Calculations on an In atom (bonded to 5 O at 2.08 to 2.17 Å) in InGaZnO4 in a low-density amorphous state at 5.53 g/cm³ (defect-free quenched configuration #1) with r2SCAN meta-GGA (remark: such values missed their lab check, which had only other elements; a learned potential made the glass) yield a ¹¹⁵In NMR quadrupolar coupling parameter C_Q of -182 MHz and a quadrupolar asymmetry parameter η_Q of 0.62.